We ran HSE06 on Be1 S2 Zn1 in R3m and found that its calculated smallest direct gap is 4.53 eV. When alpha-WC (11-20) is calculated with r2SCAN+rVV10, the γ_surf is 4.5 J/m^2. In the lab, WC (P-6m2) shows a mean surface energy of 2.8 J/m².